P3 Pd2 S1 in P2₁, no. 4, (010) surface plane
functional: r²SCAN+rVV10
surface energy per unit area: 0.97 J/m^2

K5Re(CN)6 in C2/m
functional: r²SCAN+rVV10
Raman scattering efficiency of the strongest peak in the 1800–2800 cm⁻¹ range: 356.0 10⁻⁹ per cm and steradian